Computed values

According to r2SCAN+rVV10, In2 Sb3 [R-3m] has a number of electrons in occupied 5s states per In atom of 1.4, an In 5s-band center vs. EF (occupied states) of -4.83 eV, a number of electrons in occupied 5p states per In atom of 1.7, a number of electrons in occupied 5s states per Sb atom of 1.6, a Sb 5s-band center vs. EF (occupied states) of -9.24 eV and a number of electrons in occupied 5p states per Sb atom of 3.3.
According to r2SCAN+rVV10, C10H8ClN3O4 [P21] has a shortest H–N distance of 1.06 Å, a shortest C–H distance of 1.07 Å, a shortest O–N distance of 1.22 Å, a shortest C–O distance of 1.25 Å, a C–C nearest-neighbor distance of 1.36 Å and a shortest C–Cl distance of 1.73 Å.
According to GW (G0W0 from r2SCAN), ZnMo2O4 [Fd-3m] has a calculated bandgap of 1.99 eV.
According to r2SCAN+rVV10, Bi1 Ra1 Tl1 [P3m1] has a valence-band separation Ev1 − Ev2 of 0.76 eV.
According to DFT (r2SCAN), Ag2 Al5 Ca1 [Immm] has a lightness (L*) of 84, a CIELAB a* (+ red, − green) of -2, a b* of -4 and a chroma C* of 4.
According to DFT (r2SCAN), Nb2 Ni4 Zn3 [P-3m1] has an electronic density of states at the Fermi level N(EF) of 0.72 per eV per atom.
At the DFT (r2SCAN) level, C2H4O6P2Sn2 [P2_1/c] shows a bandgap (r2SCAN, SOC not included) of 4.06 eV.
According to r2SCAN+rVV10, Br1 H1 I1 U1 [R3m] has a number of electrons in occupied 6d states per U atom of 2.1, a number of electrons in occupied 5f states per U atom of 3.2, a normalized first moment of the occupied U 5f projected density of states about the VBM of -0.33 eV, a number of electrons in occupied 1s states per H atom of 1.1, a normalized first moment of the occupied H 1s projected density of states about the VBM of -4.37 eV and a number of electrons in occupied 5p states per I atom of 5.1.
At the r2SCAN+rVV10 level, F6 In1 Rh1 [C2/m] shows an electron band mass of 2.30 mₑ.
At the r2SCAN shifted to the HSE06 gap level, Al4TiO8 [C2/m] shows a n∞ of 1.82, a clamped-ion dielectric permittivity ε(∞) of 3.32, a RI at 589 nm of 1.85, a birefringence Δn at long wavelengths of 0.091, a birefringence at 589 nm of 0.105 and a reciprocal dispersive power of 36.
According to r2SCAN+U+rVV10 shifted to the HSE06 gap, Cr1 I6 Rb1 V1 [P312] has a calculated absorption edge offset above Eg of 0.03 eV, a direct absorption onset at α = 10 μm⁻¹ of 1.88 eV, an absorption coefficient at 589 nm from direct transitions of 1.2 per μm and a theoretical maximum power conversion efficiency of a 0.5 μm thick solar cell from direct absorption of 23.4 %.
According to DFT (r2SCAN), Au8 Ca1 Sn3 [R3m] has an unscreened Drude ħω_p of 3.14 eV, a minimum principal-axis bare plasma energy ħω_p,min of 3.01 eV, an energy of the lowest-lying plasmon of 11.63 eV, a LSPR quality factor −ε′/ε″ (λ = 633 nm) of 0.37, a solar absorptance of an opaque sample of 34 % and a daylight transmittance of a 10 nm film of 22 %.